Simulation summary

Task: estimate the DFT (r2SCAN) result for a sheet of Ge2PBr (-1% biaxial strain in its plane).
Answer: hole mass (harmonic mean over directions) 0.284 m_e